First-principles data

HfZrC2 [P-6m2] by PBEsol (remark: doubtful) => DOS within ~0.4 eV of EF 0.163 states/eV per atom
NbSiC2 [P3m1], neutral vacant Nb site (Va(Nb)) (site 1 of 2), supercell of 32 atoms by PBEsol => DOS within ~0.4 eV of EF 0.245 states/eV per atom
PtBi2 [P31m] by PBEsol => DOS within ~0.4 eV of EF 0.415 states/eV per atom
W2Mo2SeTe7 [Pm], substitutional Sb on the Te site (Sb(Te)) (site 5 of 7), 1 out of 14 by rVV10 => DOS within ~0.4 eV of EF 0.364 states/eV per atom